## Ti4NO (P2/m)
PBEsol+DMFT results
largest lasting magnetic moment of any d shell in the paramagnetic regime: 0.090 Bohr magnetons
highest instantaneous on-site magnetic moment of the d electrons: 1.571 Bohr magnetons
quasiparticle mass renormalization: 1.188

## BaMnGe (P4/nmm), -1% biaxial strain in the (100) plane
PBEsol+DMFT results
largest lasting magnetic moment of any d shell in the paramagnetic regime: 3.526 Bohr magnetons
highest instantaneous on-site magnetic moment of the d electrons: 3.677 Bohr magnetons

## LaCo2Ga2B (P4/mmm), +3.38% shear strain between [100] and [001]
PBEsol+DMFT results
largest lasting magnetic moment of any d shell in the paramagnetic regime: 0.386 Bohr magnetons
highest instantaneous on-site magnetic moment of the d electrons: 1.446 Bohr magnetons
quasiparticle mass renormalization: 1.555

## TiZnIn₂ (P4/mmm)
PBEsol+DMFT results
largest lasting magnetic moment of any d shell in the paramagnetic regime: 0.176 Bohr magnetons
highest instantaneous on-site magnetic moment of the d electrons: 1.707 Bohr magnetons
quasiparticle mass renormalization: 1.196

## VB₂ (R-3m), under uniaxial strain of +0.8% in the [0001] direction
PBEsol+DMFT results
largest lasting magnetic moment of any d shell in the paramagnetic regime: 0.120 Bohr magnetons
highest instantaneous on-site magnetic moment of the d electrons: 1.768 Bohr magnetons
quasiparticle mass renormalization: 1.183

## HfV2O4 (I41/amd)
PBEsol+DMFT results
largest lasting magnetic moment of any d shell in the paramagnetic regime: 2.823 Bohr magnetons
highest instantaneous on-site magnetic moment of the d electrons: 2.927 Bohr magnetons

## Nb₂VRh (Ama2)
PBEsol+DMFT results
largest lasting magnetic moment of any d shell in the paramagnetic regime: 0.358 Bohr magnetons
highest instantaneous on-site magnetic moment of the d electrons: 1.931 Bohr magnetons
quasiparticle mass renormalization: 1.259

## CoPtW₂P₄ (P-3m1), keeping the CoNiW₂P₄ lattice
PBEsol+DMFT results
largest lasting magnetic moment of any d shell in the paramagnetic regime: 0.081 Bohr magnetons
highest instantaneous on-site magnetic moment of the d electrons: 1.289 Bohr magnetons
quasiparticle mass renormalization: 1.059

## VCuSe₂ (P6₃mc)
PBEsol+DMFT results
largest lasting magnetic moment of any d shell in the paramagnetic regime: 0.312 Bohr magnetons
highest instantaneous on-site magnetic moment of the d electrons: 1.967 Bohr magnetons

## RbMoTeO₆ (P312)
PBEsol+DMFT results
largest lasting magnetic moment of any d shell in the paramagnetic regime: 0.380 Bohr magnetons
highest instantaneous on-site magnetic moment of the d electrons: 1.593 Bohr magnetons
quasiparticle mass renormalization: 1.608

## Ba2RuCuN (P4/mmm)
PBEsol+DMFT results
largest lasting magnetic moment of any d shell in the paramagnetic regime: 0.154 Bohr magnetons
highest instantaneous on-site magnetic moment of the d electrons: 1.439 Bohr magnetons
quasiparticle mass renormalization: 1.117

## monoclinic NiP2 (C2/c)
PBEsol+DMFT results
largest lasting magnetic moment of any d shell in the paramagnetic regime: 0.019 Bohr magnetons
highest instantaneous on-site magnetic moment of the d electrons: 0.951 Bohr magnetons

## SnTiS₂Se₂ (P3m1)
PBEsol+DMFT results
largest lasting magnetic moment of any d shell in the paramagnetic regime: 0.021 Bohr magnetons
highest instantaneous on-site magnetic moment of the d electrons: 1.435 Bohr magnetons

## ErFe2Si2 (I4/mmm)
PBEsol+DMFT results
largest lasting magnetic moment of any d shell in the paramagnetic regime: 0.397 Bohr magnetons
highest instantaneous on-site magnetic moment of the d electrons: 1.720 Bohr magnetons
quasiparticle mass renormalization: 1.457

## CuMg₂As₂O₈ (P-1)
PBEsol+DMFT results
largest lasting magnetic moment of any d shell in the paramagnetic regime: 0.861 Bohr magnetons
highest instantaneous on-site magnetic moment of the d electrons: 0.940 Bohr magnetons

## Ti₂ZnGa₃ (R-3m), keeping the Zr₂ZnGa₃ lattice
PBEsol+DMFT results
largest lasting magnetic moment of any d shell in the paramagnetic regime: 0.300 Bohr magnetons
highest instantaneous on-site magnetic moment of the d electrons: 1.696 Bohr magnetons
quasiparticle mass renormalization: 1.300

## HfTiMoCo (P4mm), keeping the HfTiMoPt lattice
PBEsol+DMFT results
largest lasting magnetic moment of any d shell in the paramagnetic regime: 0.377 Bohr magnetons
highest instantaneous on-site magnetic moment of the d electrons: 1.774 Bohr magnetons
quasiparticle mass renormalization: 1.400

## LaPdSi (I41md)
PBEsol+DMFT results
largest lasting magnetic moment of any d shell in the paramagnetic regime: 0.025 Bohr magnetons
highest instantaneous on-site magnetic moment of the d electrons: 0.755 Bohr magnetons
quasiparticle mass renormalization: 1.007

## LaNiO2 (P4/mmm), -1% biaxial strain in the (100) plane
PBEsol+DMFT results
largest lasting magnetic moment of any d shell in the paramagnetic regime: 0.755 Bohr magnetons
highest instantaneous on-site magnetic moment of the d electrons: 1.081 Bohr magnetons

## TaNiCo3Cu (R3m)
PBEsol+DMFT results
largest lasting magnetic moment of any d shell in the paramagnetic regime: 0.617 Bohr magnetons
highest instantaneous on-site magnetic moment of the d electrons: 1.528 Bohr magnetons
quasiparticle mass renormalization: 2.106

## Y₂PdGe (Amm2)
PBEsol+DMFT results
largest lasting magnetic moment of any d shell in the paramagnetic regime: 0.021 Bohr magnetons
highest instantaneous on-site magnetic moment of the d electrons: 0.765 Bohr magnetons
quasiparticle mass renormalization: 1.003

## Fe₂Pd₂Al (R-3m), keeping the Fe₂Co₂Al lattice
PBEsol+DMFT results
largest lasting magnetic moment of any d shell in the paramagnetic regime: 2.119 Bohr magnetons
highest instantaneous on-site magnetic moment of the d electrons: 2.480 Bohr magnetons

## TaW₄Mo (P-3m1)
PBEsol+DMFT results
largest lasting magnetic moment of any d shell in the paramagnetic regime: 0.000 Bohr magnetons
highest instantaneous on-site magnetic moment of the d electrons: 1.716 Bohr magnetons
quasiparticle mass renormalization: 1.017

## Ta₄Mo (R-3m)
PBEsol+DMFT results
largest lasting magnetic moment of any d shell in the paramagnetic regime: 0.059 Bohr magnetons
highest instantaneous on-site magnetic moment of the d electrons: 1.717 Bohr magnetons
quasiparticle mass renormalization: 1.015

## Ru₂AlP (P4/mmm)
PBEsol+DMFT results
largest lasting magnetic moment of any d shell in the paramagnetic regime: 0.048 Bohr magnetons
highest instantaneous on-site magnetic moment of the d electrons: 1.432 Bohr magnetons
quasiparticle mass renormalization: 1.081

## La₂FeZnO₆ (R-3)
PBEsol+DMFT results
largest lasting magnetic moment of any d shell in the paramagnetic regime: 2.029 Bohr magnetons
highest instantaneous on-site magnetic moment of the d electrons: 2.334 Bohr magnetons

## LaNiO₄ (P-1)
PBEsol+DMFT results
largest lasting magnetic moment of any d shell in the paramagnetic regime: 1.052 Bohr magnetons
highest instantaneous on-site magnetic moment of the d electrons: 1.360 Bohr magnetons

## ZrPdIn (Cmcm)
PBEsol+DMFT results
largest lasting magnetic moment of any d shell in the paramagnetic regime: 0.024 Bohr magnetons
highest instantaneous on-site magnetic moment of the d electrons: 0.760 Bohr magnetons
quasiparticle mass renormalization: 1.009

## TiW₂CN₂ (Amm2)
PBEsol+DMFT results
largest lasting magnetic moment of any d shell in the paramagnetic regime: 0.047 Bohr magnetons
highest instantaneous on-site magnetic moment of the d electrons: 1.481 Bohr magnetons
quasiparticle mass renormalization: 1.035

## TiAl (P-6m2)
PBEsol+DMFT results
largest lasting magnetic moment of any d shell in the paramagnetic regime: 0.273 Bohr magnetons
highest instantaneous on-site magnetic moment of the d electrons: 1.669 Bohr magnetons
quasiparticle mass renormalization: 1.223

## CrSb₂ (I4/mcm)
PBEsol+DMFT results
largest lasting magnetic moment of any d shell in the paramagnetic regime: 3.329 Bohr magnetons
highest instantaneous on-site magnetic moment of the d electrons: 3.638 Bohr magnetons

## W₃VC₄ (Amm2)
PBEsol+DMFT results
largest lasting magnetic moment of any d shell in the paramagnetic regime: 0.163 Bohr magnetons
highest instantaneous on-site magnetic moment of the d electrons: 1.743 Bohr magnetons
quasiparticle mass renormalization: 1.082